Calculations on a neutral zinc vacancy in monoclinic Zr<sub>4</sub>ZnO<sub>2</sub> [P2<sub>1</sub>/m, monoclinic] (28 atoms/cell) with PBEsol yield a density of states within about 0.4 eV of the Fermi energy of 0.495 states/eV per atom.
Calculations on hexagonal Ca<sub>2</sub>MgZn<sub>3</sub> [P6<sub>3</sub>/mmc, hexagonal] with rev-vdW-DF2 yield a density of states within about 0.4 eV of the Fermi energy of 0.562 states/eV per atom.
Calculations on rocksalt SrPo(001) surface (16.9 Å thick film) with PBEsol yield a calculated energy gap of 1.54 eV.
Calculations on orthorhombic ZnSe [Cmc2<sub>1</sub>, orthorhombic] with vdW-DF2 yield a calculated energy gap of 0.59 eV. Experimentally, ZnSe (F-43m) has a band gap of 2.82 eV.
Calculations on tetragonal ScVFe<sub>2</sub>(110) surface [P4/mmm, tetragonal] (8.2 Å thick film) with WC (remark: doubtful: it includes the strain energy of another functional's geometry) yield a surface energy of 2.42 J/m².
With r²SCAN, we obtain for substitutional sulfur on the oxygen site (next to 2 Bi) in rhombohedral Bi<sub>6</sub>MoO<sub>12</sub> [R-3, rhombohedral] (S doping level: 4.17%) a calculated largest energy gap near the Fermi level of 2.117 eV and a calculated electronic gap between occupied and empty levels of 2.117 eV.
Calculations on neutral magnesium on the selenium site in rhombohedral MgSe<sub>2</sub> [R-3m, rhombohedral] (24 atoms/cell) with HSE06 yield a calculated largest energy gap near the Fermi level of 0.303 eV and a calculated electronic gap between occupied and empty levels of 0.303 eV.
Calculations on Pb substituting for Cd in Cu2CdGeTe4 [I-42m] (1 in 5) with LDA (remark: doubtful: it includes the strain energy of another functional's geometry) yield a substitution energy of 0.79 eV.
Calculations on hexagonal Zr<sub>5</sub>TiN<sub>6</sub> [P-6, hexagonal] with PBEsol yield a V/N of 12.4 A^3/atom.
With PET-OMat-S (machine-learned potential), we obtain for orthorhombic SrPb<sub>4</sub>S<sub>5</sub> [Immm, orthorhombic] a V/N of 27.3 A^3/atom.
With r²SCAN, we obtain for substitutional tin on the copper site in stannite-type Cu<sub>2</sub>ZnGeTe<sub>4</sub> (1-in-8 replacement) a unit-cell edge length a of 6.124 angstrom, a lattice constant c of 12.13 angstrom, a mean dopant-site bond length (CN = 4) of 2.924 angstrom and a lattice volume change on a per-atom basis of 4.491 %.
With optB88-vdW, we obtain for tetragonal Zr<sub>2</sub>Si [I4/mcm, tetragonal] a density of states within about 0.4 eV of the Fermi energy of 0.616 states/eV per atom.
Calculations on monoclinic Ag<sub>2</sub>HgGeSeTe<sub>3</sub>(010) surface [Cm, monoclinic] (8.9 Å thick film) with HSE06 (remark: doubtful: it includes the strain energy of another functional's geometry) yield a surface energy of 0.25 J/m².
With r²SCAN, we obtain for hexagonal YCuP(11-20) surface [P-6m2, hexagonal] (11.7 Å thick film) an average nearest-neighbor distance of 2.476 angstrom, a height difference between the highest and lowest nuclei in the film of 9.813 angstrom and a shortest interatomic contact of 2.240 angstrom.
Calculations on tetragonal Cr<sub>8</sub>Co [I4/mmm, tetragonal] with PBEsol yield a net spin moment of 0.25 μB/atom.
Calculations on orthorhombic SrMg<sub>2</sub>Pt(001) surface [Cmcm, orthorhombic] (16.2 Å thick film) with r²SCAN yield an average nearest-neighbor distance of 2.830 angstrom, a height difference between the highest and lowest nuclei in the film of 15.06 angstrom and a shortest interatomic contact of 2.686 angstrom.